Calculated properties

Compound & Symmetry & System & Method & Remark & Result \\
\hline
cubic Sc2O3 & Ia-3 & F on O's site next to Mg on Sc's site, charge 0, on the Sc site with 6 O at 2.12 Å & r2SCAN meta-GGA & such values missed their lab check & O 1s BE shift vs. defect-free bulk in the initial-state approximation (single atom 3.5 Å from the defect centre, higher-valued of 2 environments at this distance) 0.10 eV; ΔE$_{B}$(O 1s) w.r.t. perfect bulk (initial-state approx., 1 atom, 4.9 Å from defect center) 0.16 eV \\
wurtzite AlN & P6$_{3}$mc, no. 186 & nearest-neighbor C$_\text{N}$–Hf$_\text{Al}$ pair, in its lowest form at each charge & DD-r²SCAN & not checked against measurements & relaxation volume at charge -1, Fermi level at the top of the valence band 13.5 Å^3; trace of the relaxation volume tensor for q = -1, E$_{F}$ at the CBM 6.4 Å^3; strain derivative of the defect formation energy, dE_f/dε, for biaxial tension in the (001) plane, q = -1, E$_{F}$ at the VBM -444 meV/%; strain derivative of the defect formation energy for uniaxial stress along [100] (tensile strain positive), charge state -1, E$_{F}$ at the VBM, minimum over defect orientations -162 meV/%; maximum strain derivative of the defect formation energy over orientations, uniaxial tension along [100], charge state -1, Fermi level at the VBM -151 meV/% \\